Simulation summary

At the r2SCAN meta-GGA level, Sr2ZnPAs (Cmc21) shows a formation energy from the elements of -1.14 eV per atom.

According to HSE06 hybrid DFT, YScIn2N4 (P4mm) (-2% biaxial strain in the (001) plane) has a cell volume per atom of 12.5 Å^3/atom.

According to HSE06 hybrid DFT, Sc2Cd2C (R-3m) has a DOS near E_F (about ±0.2 eV) of 0.433 states/eV per atom.

According to PET-OMAD-S (machine-learned potential), TiWRu4Al2 (P4/mmm) has an incompressibility of 233 GPa.

At the HISS level, TiMoS3Te (P3m1) shows a magnetic moment of 0.01 μB per atom.

At the DFT (PBEsol) level, La2CuAg (R3m) shows an elastic modulus C44 of 11.11 GPa.

According to r2SCAN meta-GGA, NiCu3 (Pm-3m) has a mass per unit volume of 9.297 g/cm3, a mean nearest-neighbor separation of 2.506 Å, a lattice constant a of 3.545 Å and a Cu-site bond length averaged over the 12 nearest neighbours of 2.506 Å.

According to DD-RSH-CAM, MgZn4S4Se (R3m) has a theoretical band gap of 3.47 eV.